- I-42d CuAlSe2(110) on F-43m ZnSe(110): HSE06 (remark: this method missed its lab check) CBM of CuAlSe2 relative to ZnSe 0.41 eV